vdW-DF2 predicts that Se(SiMe3)2 adsorbed on bare Cu(111) (coverage 0.67 per nm², intact) (remark: the same calculation in r2SCAN+rVV10 missed its lab check; at best metastable, as a reacted form is lower in r2SCAN+rVV10) has an adsorption energy E_ads (negative = exothermic) of -0.74 eV.
DD-PBE0 gives diffusion of the pair of substitutional Ge and a vacancy on Si sites along the Σ5 (310)[001] symmetric tilt grain boundary in diamond-cubic Si (charge 0) (remark: not checked against measurements; its electronic state is unsure; not relaxed in its magnetic state) a ΔE_m ([001]) of 2.46 eV, a lowest-direction migration energy relative to bulk of 1.76 eV and a migration barrier in the easiest direction minus the bulk's, plus the segregation energy of 0.13 eV.
HSE06 on r2SCAN+rVV10 geometries gives antipolar orthorhombic HfO2 (Pbca) with 6.25 cat.% La, 6.25 cat.% Y and charge-compensating oxygen vacancies (3.12% of O sites) (stress-free, one quasi-random Hf28La2Y2O62 cell) (remark: not checked against measurements) a highest occupied state relative to that of the ferroelectric Pca2_1 phase (anion alignment) of -0.16 eV and a conduction-band-minimum shift from the polar Pca21 phase's value, anion-aligned of 0.05 eV.
r2SCAN-D4//ωB97X-D3(BJ) gives the gas-phase dissociative electron attachment e⁻ + GeMeEt → GeMe⁻ + C2H5 (remark: not checked against measurements) an E_th (thermochemical, 0 K) of 1.37 eV.
rev-vdW-DF2//r2SCAN+rVV10 predicts that the reaction O-H* + Si(nBu)(OH)3 → O-Si(nBu)(OH)2* + H2O (Si(nBu)(OH)3 = butyltrihydroxysilane) on methyl-functionalized amorphous SiO2 (model of SiOCH) with 2.8 Si-CH3/nm² and 1.4 OH/nm² (1.45 nm² cell) (remark: r2SCAN+rVV10 missed its lab check on barriers; one patch of a glass that a learned potential made; the slab may have a lower form) has an energy barrier with respect to the adsorbed state of 1.34 eV and an E_TS − E(separated reactants) of 0.29 eV.
r2SCAN predicts that an unsupported 0.66-nm-thick nanosheet with (100) faces, made of columbium (Nb) (Im-3m) (4 atomic layers) (remark: magnetic here, unlike the bulk, perhaps spuriously; functionals differ widely on its moments) has a density of states at the Fermi level of 1.14 states/(eV atom).
HSE06 ΔSCF on r2SCAN geometries predicts that an O atom (neighbours In at 2.08 Å (which has 5 O), In at 2.19 Å (5 O), In at 2.21 Å (5 O), In at 2.27 Å (5 O)) in a-InGaZnO (In:Ga:Zn = 10:1:1) (defect-free, quenched sample 1) (remark: not checked against measurements; a learned potential made the glass) has an O 1s XPS binding energy shift vs. the mean over O atoms in the defect-free film of 0.19 eV.
RPBE on r2SCAN geometries gives Be substituting for Ru at the unstable stacking fault for 1/3[1-100] slip on (0001) in elemental ruthenium (Ru) (P63/mmc) (remark: not checked against measurements; the reference site may not be converged) an E_seg at the site nearest the fault plane, negative for binding of -0.415 eV.
RPBE//PBE0-D3(BJ) predicts that the gas-phase reaction Al(N(CH3)2)I2 → AlHI2 + CH3NCH2 (remark: not checked against measurements) has a ΔH_rxn at 298 K of 141.3 kJ mol⁻¹.
HSE06 on r2SCAN geometries predicts that an O atom (bonded to 1 Ga and 3 Zn; 3.25 Å from the defect) at interstitial H (charge +1; as a hydroxyl; nearest metals Ga at 2.4 Å, Zn at 2.5 Å, Zn at 2.6 Å, Ga at 2.8 Å and Zn at 3.1 Å) in a-Ga-Zn-O (cation ratio Ga:Zn = 1:2) (remark: such values missed their lab check; a learned potential made the glass) has a ¹⁷O C_Q of 2.51 MHz.
HSE06 gives interstitial Cr in 3C-SiC (F-43m) (in the lowest form on its migration path) (remark: not checked against measurements) an isotropic elastic dipole in charge state +1 with the Fermi level at the VBM (positive for lattice expansion) of 18.3 eV.
rev-vdW-DF2 predicts that Mo on Hf's site in free-standing monolayer 1T-HfS2 (remark: such values missed their lab check) has a (+2/+1) CTL above the VBM of -0.26 eV, a (+2/+1) CTL below the CBM of 1.48 eV, an ε(+2/+1) − E_vac of -6.77 eV, a (+1/0) CTL above the VBM of 0.17 eV, a (+1/0) CTL below the CBM of 1.05 eV and an ε(+1/0) − E_vac of -6.35 eV.
r2SCAN+rVV10 gives wurtzite AlN with B on 4.17% of the cation sites ((0001) film at +2% biaxial strain, one quasi-random Al46B2N48 cell, uniform polarization reversal through the layered hexagonal structure) (remark: not checked against measurements) a transition-state energy for polarization switching, relative to the initial polar state of 293.9 meV per formula unit and a relative energy of the reversed state (initial state = 0, dopants not redistributed) of 0.0 meV per formula unit.
HSE06 gives silicon replacing nitrogen in wurtzite gallium mononitride (remark: not checked against measurements) a photoluminescence linewidth at 300 K for recombination of a valence-band hole with the defect in charge state -1 of 0.45 eV.
HSE06 on r2SCAN geometries predicts that an O atom (bonded to 4 In at 2.10 to 2.33 Å) in a-InGaZnO (In:Ga:Zn = 4:1:1) (defect-free, quenched sample 2) (remark: such values missed their lab check; a learned potential made the glass; the sign means little, as η is near 1) has a ¹⁷O C_Q of 2.42 MHz.
HSE06 on r2SCAN geometries predicts that an In atom (neighbours O at 2.02, 2.11, 2.11 and 2.19 Å; nearest metal Ga at 3.12 Å; 1.82 Å from the defect) at an O vacancy holding one H (charge 0; as H on metal; the missing O was bonded to 2 In and 1 Zn; nearest metals In at 1.8 Å, In at 1.9 Å, Zn at 2.2 Å, Zn at 2.5 Å and In at 3.5 Å) in reduced-density amorphous InGaZnO4 (ρ = 5.24 g cm⁻³) (remark: a learned potential made the glass; this form is never the stable one in HSE06) has a s-like net spin within the atom's PAW radius of 0.023 electrons, a p-projected spin density integrated over the atomic PAW sphere of 0.035 electrons and a d component of the site-projected spin magnetisation (PAW sphere) of 0.011 electrons.
r2SCAN with HSE06 band edges gives chromium replacing gallium in zinc-blende gallium monoarsenide (F-43m) (remark: this method missed its lab check on levels) a zero-phonon energy for hole capture at a centre of charge -1 of 0.81 eV, a relaxation energy E_rel (hole capture, initial charge -1) of 0.12 eV, an average phonon energy ⟨ħω⟩ for hole trapping at a defect of charge -1 of 22 meV, a Huang–Rhys factor S (lower bound, hole capture, q = -1) of 5.5, a classical barrier for nonradiative hole capture in charge state -1 of 0.97 eV and a photoluminescence linewidth at 300 K for recombination of a valence-band hole with the defect in charge state -1 of 0.19 eV.
r2SCAN+rVV10 gives Ir adatom on free-standing 1H-MoSe2 monolayer with a MoSe_3 vacancy cut from the upper face, one Mo removed with three of its Se neighbours (where it lands from above) a Q_B(Ir) of -0.33 e, a Hirshfeld moment on Ir of 0.05 μ_B, a net magnetic moment (spin) of 1 μ_B, a d_min(Ir–Se) of 2.40 angstrom and a d_min(Ir–Mo) of 2.78 angstrom.
B3LYP-D4/C-PCM gives the aqueous cleavage of the Ge-H bond of GeH(GeH3)2-H (a cluster model of germanium) by acid hydrolysis with H3O⁺ (3 further explicit waters, etchant at 1 mol/L, direct path with no adduct) (remark: this method missed its lab check; ωB97M-V's barriers for Ge and SiGe are far above those from measured etch rates) a rise in G at 25 °C evaluated between the same two points as the ωB97M-V barrier of 137.4 kJ mol⁻¹.
PBEsol predicts that the band of the scissor of NH2 bonded to Si (mixed with the antisymmetric deformation of CH3 bonded to N; one mode per cell) at the reacting site after the step N-H* + SiMe2(NMe2)2 → N-SiMe2(NMe2)* + HNMe2 on (0001) surface of β-Si3N4 bearing 6.0 NH2 and 6.0 NH per square nanometer (1.5 nm² cell) (remark: not checked against measurements; the product may have lower forms) has an I_IR per cell (E ⊥ surface) of 0.1 km/mol.
optB88-vdW//rev-vdW-DF2 predicts that MoO2Br2 adsorbed on the Mo(111) surface (remark: the same calculation in rev-vdW-DF2 missed its lab check) has an E_ads (negative if bound) of -6.34 eV and a formation energy relative to Mo(s), HBr(g), H2O(g) and H2(g) of -7.31 eV.
PBEsol ΔSCF on HSE06 geometries gives a Si atom (bonded to 3 O at 1.62 to 1.63 Å and 1 Si at 2.50 Å; 1.3 Å from the defect's centre; 4.0 Å into the amorphous SiO2 from the interface) at an O vacancy (charge 0; 3.0 Å into the amorphous SiO2 from the interface) in a stack of a-SiO2 on a-InGaZnO4 (remark: atoms' shifts narrowly missed their lab check; one small model of the interface; the frozen core made Si's shifts 12% too large in test molecules) a Si 2p core-level shift with respect to the mean binding energy in the interior of a-SiO2 without the defect of -0.42 eV, a Si 2p binding energy shift due to initial-state effects, relative to the line averaged over the interior of the amorphous SiO2 before the defect is introduced of 0.18 eV and a final-state contribution to the Si 2p core-level shift relative to the mean line inside defect-free amorphous SiO2 of -0.60 eV.
PBE0-D3(BJ)//ωB97X-D3(BJ) predicts that the Cl⁻ + HfCl2(NiPr2)⁺ (rearranged) ion-pair channel of gas-phase HfCl3(NiPr2) under electron impact (remark: not checked against measurements) has an E_th (thermochemical, 0 K) of 7.87 eV.
r2SCAN+rVV10 predicts that a Cl atom (bonded to 2 Zr of the surface) of reacted Si2Cl6 (split into Cl4Si2 (on O and Zr) and 2 × Cl (on Zr)) on bare m-ZrO2(-111) surface (coverage 0.75 per nm²) (remark: other products may be lower) has a shortest Cl–Zr_surf bond distance of 2.59 angstrom, a distance from Cl to the farthest surface Zr atom bonded to it of 2.98 angstrom and a height along the surface normal, measured from the adsorbate-free slab's topmost heavy atom of 0.9 angstrom.